| crystal | symmetry | case | method | remark | result |
|---|---|---|---|---|---|
| EuAl₂Si₂ | P3̄m1, #164 | uniaxial strain ε = +0.5% along [0001] | WC | doubtful | average DOS within approximately ±0.2 eV of the Fermi level 0.558 states/eV per atom; spin polarization ratio near the Fermi energy 72.95 % |
| MoWB₈ | C2/m, #12 | uniaxial strain ε = +2.4% along [001] | rev-vdW-DF2 | - | average DOS within approximately ±0.2 eV of the Fermi level 0.103 states/eV per atom |
| AgCu2Au | P3m1 | - | DFT-PBEsol | - | average DOS within approximately ±0.2 eV of the Fermi level 0.294 states/eV per atom; average band velocity magnitude at E_F 11.08 10⁵ m/s |
| CdMg | P6̄m2, #187 | - | DFT (LDA) | - | average DOS within approximately ±0.2 eV of the Fermi level 0.288 states/eV per atom; average band velocity magnitude at E_F 11.23 10⁵ m/s |
| HfTa₂NbC₄ | Cm, #8 | -2.25% biaxial strain in (001), no Poisson relaxation | DFT-PBEsol | - | average DOS within approximately ±0.2 eV of the Fermi level 0.292 states/eV per atom; elastic strain energy 30.44 meV/atom; average of the two in-plane principal stresses (tension taken as positive) -20.25 GPa |
| TaPbS2 | P63/mmc | - | DFT-PBEsol | - | average DOS within approximately ±0.2 eV of the Fermi level 0.313 states/eV per atom |
| WMo | Cmmm | - | DFT-PBE | - | average DOS within approximately ±0.2 eV of the Fermi level 0.547 states/eV per atom; average band velocity magnitude at E_F 7.598 10⁵ m/s; energy difference ΔE with respect to the Ama2 phase -85.31 meV/atom |
| MoReTe₄ | P6̄m2, #187 | - | DFT (LDA) | - | average DOS within approximately ±0.2 eV of the Fermi level 0.656 states/eV per atom; spin polarization ratio near the Fermi energy 9.84 %; maximum local spin moment 0.257 μB |